First-principles data

a Si dangling bond (backed by three O) with added S near the interface of SiO2 on Si0.75Ge0.25(001) strained to Si, 3.6 Å into the amorphous SiO2 from interface 2
functional: DFT-HSE06
remark: one site in one model; shallow levels aren't counted; a lower structure may be missing
stable charge state at the VBM of Si0.75Ge0.25: 0.00 e
charge state with the lowest formation energy for EF at the CBM of Si0.75Ge0.25: -1 e

S on Si's site with added H near the interface of pseudomorphic Si0.75Ge0.25 on Si(001), 3.4 angstroms inside the silicon from interface 1
functional: DFT-HSE06
remark: one site in one model; shallow levels aren't counted
stable charge state at the VBM of Si0.75Ge0.25: 1 e
charge state with the lowest formation energy for EF at the CBM of Si0.75Ge0.25: 0.00 e